formula	space group	system	method	remark	result	observed
Pd3Ag8	C2/m	-	mBEEF	-	calculated bandgap energy 0.00 eV	-
(010)-oriented Cd₄HgS₄Se surface	Imm2	8.3 Å slab	HSE06	-	calculated bandgap energy 1.97 eV	-
half-Heusler VRuSb	F-43m	-	HSE06	doubtful: it includes the strain energy of another functional's geometry	ΔEf -0.44 eV atom⁻¹	-
Mo₁₅Co	Pm-3m	-	r2SCAN	-	density of states within about 0.4 eV of the Fermi energy 0.681 states/eV per atom; spin polarisation of the electronic states near the Fermi level 5.41 %; highest spin moment of any atom 1.874 μ_B	-
(010)-oriented MoCoNi₂Si₅ surface	Imm2	7.6 Å slab	r2SCAN	-	work function φ 4.54 eV	-
Ba5Sr2Au2	P-3m1	(11-20) surface, 4.5 Å film	BEEF-vdW	-	work function φ 2.46 eV	-
(001)-oriented MgYGe surface	I4/mmm	15.1 Å slab	AM05	-	work function φ 2.46 eV	-
ordered Al₀.₅In₁.₅Se₅	P1	-	r²SCAN+D3(BJ)	-	calculated bandgap energy 1.60 eV	-
(100)-oriented strontium peroxide surface	Cmcm	12.9 Å slab	r2SCAN	-	IP 4.27 eV	-
Lu3Au3Sb4	I-43d	-	r2SCAN	-	unit cell dimension a 9.792 Å	a = 9.723 Å (Au3Y3Sb4 type)
HCdOF	Pmn21	(100) surface, 12.1 Å film	HSE12s	-	IP 7.66 eV	-
In₄TeSe₂S	Pm	-	LDA	doubtful: the gap is so narrow that the bands may be inverted	harmonic average of the effective mass of holes over crystal directions 0.107 m₀	-
titanium monofluoride	-	two-dimensional (2D) nanosheet	HISS	-	work function φ 3.80 eV	-
MnFe₂Pd₄Ni₅	P4/mmm	-	PBEsol+DMFT	-	largest persistent d-electron local moment in the paramagnet 3.582 μ_B; maximum equal-time d-shell moment 3.739 μ_B	-
Cs₂BaThS₄	P2/m	point defect As(S) (next to 1 Th), 6.25% As doping	r²SCANh	doubtful	calculated maximum bandgap in the neighbourhood of the Fermi energy 1.296 eV	-
(11-20)-oriented BaCaPt₂Ga₂ surface	P-3m1	4.4 Å slab	PBEsol	-	work function φ 3.15 eV	-